Calculated properties

TiZr5N6 (space group No. 12), element: Zr by r2SCAN, with a core hole => mean Zr 3d5/2 binding energy with a core hole 179.76 eV, range of the Zr 3d5/2 binding energies over the sites 0.01 eV